Calculated properties

Formula & Symmetry & System & Theory & Theoretical smallest direct gap [eV] \\
\hline
rhombohedral Sc5AlGaN7 & #160 & -0.5% biaxial strain in the (0001) plane & DFT-HSE06 & 2.112 \\
cubic Bi2Pb2O7 & #227 & - & DFT-r2SCAN & 2.277 \\